Q: What does PBE+D3(BJ) give for AgAuPb8 (C222, no. 21) (remark: doubtful: the cell and its end members may not have kept one structure)?
A: The energy of mixing from AuPb4 and AgPb4 in the Ccce structure is 0.429 meV/atom.